| Crystal | System | Functional | Remark | Result |
|---|---|---|---|---|
| a-InGaZnO4 with 6.9 surface OH sites per nm² | band of the Ga-O stretch of OH bonded to Ga (one mode per cell) at the reacting site before the step O-H* + SiH3(NiPr2) → O-SiH3* + HNiPr2, 1.2 nm² surface cell | GGA-PBEsol | not checked against measurements; one small patch, and a learned potential made the glass; rough, from few k-points | infrared intensity (per cell, summed over both in-plane directions) 76 km/mol |
| a-SiO2 with 4.1 surface OH sites per nm² | band of the O-H stretch of hydrogen-bonded OH bonded to Si (2 modes per cell) at the reacting site before the step O-H* + O-MoOCl3* → (O)2MoOCl2* + HCl (earlier: MoOCl4 binds at O-H and loses Cl as HCl), 1.5 nm² surface cell | r2SCAN+rVV10 | not checked against measurements; one small patch, and a learned potential made the glass | infrared intensity (per cell, field normal to the surface) 140 km/mol |
| otherwise H-covered Si(110) | band of the twist of GeH2 bonded to Ge and Si (one mode per cell) at the reacting site after the step Ge2H6(g) → Ge2H5* + H* (at two bonded surface atoms (bare Si and bare Si)), 1.3 nm² cell | GGA-PBEsol | not checked against measurements; the product may have lower forms; rough, from few k-points | infrared intensity (per cell, summed over both in-plane directions) 17 km/mol |
| β-phase Si3N4 (0001) surface with areal densities of 6.0 NH2/nm² and 6.0 NH/nm² | band of the N-H stretch of hydrogen-bonded NH bonded to two Si (one mode per cell) at the reacting site after the step N-H* + Si(nPr)(OMe)3 → N-Si(nPr)(OMe)2* + MeOH, 1.5 nm² surface cell | r2SCAN+rVV10 | not checked against measurements; the product may have lower forms | infrared intensity (per cell, field normal to the surface) 50 km/mol |
| hydroxylated (-111)-oriented monoclinic HfO2 surface with 2.3 × 10¹⁴ terminal and 2.3 × 10¹⁴ bridging OH per cm² | band of the antisymmetric Al-C stretch of CH2 bonded to Al and C (mixed with the bend of OH bonded to Al and Hf; one mode per cell) at the reacting site after the step O-H* + AlEt3 → O-AlEt2* + C2H6, 1.3 nm² surface cell | rev-vdW-DF2 | not checked against measurements; the product may have lower forms | infrared intensity (per cell, field normal to the surface) 1.5 km/mol |
| pristine Ge(100) in the p(2×2) asymmetric-dimer structure | band of the Mo-Cl stretch of Cl bonded to Mo (one mode per cell) at the reacting site before the step MoO2Cl* → MoO2* + Cl* (earlier: MoO2Cl2 dissociates at its bond to Cl), 1.3 nm² surface cell | GGA-PBEsol | not checked against measurements | infrared intensity (per cell, field normal to the surface) 39 km/mol |